{"formula": "(0 1 0)-oriented TaW₄Mo surface", "sg": "P2₁/m", "case": "8.9 Å film", "xc": "PBEsol", "density of states within about 0.2 eV of the Fermi energy [states/eV per atom]": 0.705}
{"formula": "Ga₆In₂As₇Sb", "sg": "Cm", "xc": "GW (G₀W₀@r²SCAN)", "calculated band gap [eV]": 0.8}
{"formula": "In₃GaAl₃P₇", "sg": "Cm", "case": "neutral vacant P site (site 3 of 7), 42-atom cell", "xc": "HSE06", "calculated HOMO-LUMO gap [eV]": 0.000}
{"formula": "ScNb2Si2", "sg": "P4/mbm", "case": "(100) surface, 13.7 Å film", "xc": "BEEF-vdW", "density of states within about 0.2 eV of the Fermi energy [states/eV per atom]": 0.776}
{"formula": "Nb4Mo", "sg": "I4/m", "case": "(110) surface, 20.6 Å film", "xc": "r2SCAN", "density of states within about 0.2 eV of the Fermi energy [states/eV per atom]": 1.063}
{"formula": "CsMgInAs₂", "sg": "C2/m", "case": "neutral vacant As site (5-fold site), 30-atom cell, from the pure elements", "xc": "PBEsol", "energy of formation [eV]": 2.3}
{"formula": "(0 0 1)-oriented Ti₃MoC₃ surface", "sg": "Cmcm", "case": "6.4 Å film", "xc": "PBEsol", "electron work function [eV]": 4.1}
{"formula": "(0 0 1)-oriented Pb₃Sn₂SeTe₄ surface", "sg": "I4/mmm", "case": "15.8 Å film", "xc": "HSE06", "electron affinity (EA) [eV]": 3.5}
{"formula": "C15 TiCo2", "sg": "Fd-3m", "case": "La substituting for Ti, 1 in 8", "xc": "HSEsol", "density of states within about 0.4 eV of the Fermi energy [states/eV per atom]": 0.849}
{"formula": "Sr4Mg4Ga3Sn", "sg": "Pm", "xc": "HSE06", "density of states within about 0.4 eV of the Fermi energy [states/eV per atom]": 0.457}
{"formula": "(112̄0)-oriented In₄PAsSb₂ surface", "sg": "P3m1", "case": "8.8 Å film", "xc": "HSE06", "calculated minimum direct band gap [eV]": 1.558}
{"formula": "InAl₄As₂Sb₃", "sg": "R3m", "case": "S-on-As substitution (site 1 of 2), 12.5% S", "xc": "PBEsol", "remark": "doubtful: the moment doesn't fit the electron count, so bands are partly filled on this k-mesh", "net spin magnetic moment per cell [Bohr magnetons]": 0.544, "maximum local spin moment [Bohr magnetons]": 0.044}